Q: What does DFT-PBEsol give for Sr2Ag (No. 12)?
A: The shortest distance between two atoms is 2.888 Å.

Q: What does DFT-r2SCAN give for NiAl2 (No. 12)?
A: The shortest distance between two atoms is 2.446 Å.

Task: estimate the DFT-HSE06 result for Bi2Te2Se (No. 11).
Answer: shortest distance between two atoms 2.815 Å

Q: What does DFT-r2SCAN give for BaAgVTe3 (No. 11)?
A: The shortest distance between two atoms is 2.770 Å.

Task: estimate the DFT-r2SCAN result for Ca6O5F (No. 12).
Answer: shortest distance between two atoms 2.316 Å

Task: estimate the DFT-r2SCAN result for Al2B2N3As (Cm).
Answer: shortest distance between two atoms 1.456 Å

Q: What does DFT-r2SCAN give for Ag4Cu (No. 15)?
A: The shortest distance between two atoms is 2.676 Å.

Task: estimate the DFT-HSE06 result for Sr2Zr3O8 (C2/m).
Answer: shortest distance between two atoms 2.042 Å

Q: What does DFT-r2SCAN give for FeRhS4 (P21/c)?
A: The shortest distance between two atoms is 2.233 Å.

Q: What does DFT-r2SCAN give for Hf5TiN5 (C2/m)?
A: The shortest distance between two atoms is 2.171 Å.

Q: What does DFT-r2SCAN give for CoCu5Al4 (No. 12)?
A: The shortest distance between two atoms is 2.392 Å.

Task: estimate the DFT-r2SCAN result for Ir2Sn3 (No. 15).
Answer: shortest distance between two atoms 2.611 Å

Task: estimate the DFT-PBEsol result for potassium manganese fluoride (No. 11) (remark: not the ground state).
Answer: shortest distance between two atoms 2.100 Å

Task: estimate the DFT-r2SCAN result for La2Cu2O5 (No. 12).
Answer: shortest distance between two atoms 1.872 Å

Task: estimate the DFT-r2SCAN result for Sc6ZnSe5 (No. 12).
Answer: shortest distance between two atoms 2.633 Å

Q: What does DFT-HSE06 give for La2CoMnO6 (P21/c)?
A: The shortest distance between two atoms is 1.898 Å.

Task: estimate the DFT-r2SCAN result for VRh (No. 10).
Answer: shortest distance between two atoms 2.488 Å

Task: estimate the DFT-PBEsol result for chromium diarsenide (No. 12).
Answer: shortest distance between two atoms 2.418 Å

Task: estimate the DFT-r2SCAN result for Ni2AlP (No. 14).
Answer: shortest distance between two atoms 2.218 Å

Task: estimate the DFT-r2SCAN result for Ba3Pd2Zn4 (No. 12).
Answer: shortest distance between two atoms 2.580 Å

Q: What does DFT-r2SCAN give for La6RuTe5 (C2/m)?
A: The shortest distance between two atoms is 2.802 Å.

Q: What does DFT-r2SCAN give for Mo3Al8 (No. 12)?
A: The shortest distance between two atoms is 2.543 Å.

Task: estimate the DFT-PBEsol result for Co7Pt3 (No. 12).
Answer: shortest distance between two atoms 2.500 Å

Q: What does DFT-PBEsol give for Co7Ge3 (No. 12)?
A: The shortest distance between two atoms is 2.305 Å.

Task: estimate the DFT-HSE06 result for FrCdI3 (No. 12).
Answer: shortest distance between two atoms 2.754 Å

Q: What does DFT-r2SCAN give for Co3PtNi2 (C2/m)?
A: The shortest distance between two atoms is 2.405 Å.

Task: estimate the DFT-r2SCAN result for Ni7In3 (C2/m).
Answer: shortest distance between two atoms 2.529 Å

Q: What does DFT-HSE06 give for YAgS2 (C2/m)?
A: The shortest distance between two atoms is 2.491 Å.

Q: What does DFT-r2SCAN give for a (1 1 0)-oriented surface of LaN2 (No. 225) (8.1-Å-thick slab) (remark: doubtful)?
A: The shortest distance between two atoms is 1.185 Å.

Q: What does DFT-r2SCAN give for Al2Ge2O7 (No. 15)?
A: The shortest distance between two atoms is 1.708 Å.

Task: estimate the DFT-HSE06 result for Be2ZnSe3 (No. 9).
Answer: shortest distance between two atoms 2.216 Å

Q: What does DFT-PBEsol give for In5Sn2Bi4 (No. 10)?
A: The shortest distance between two atoms is 3.075 Å.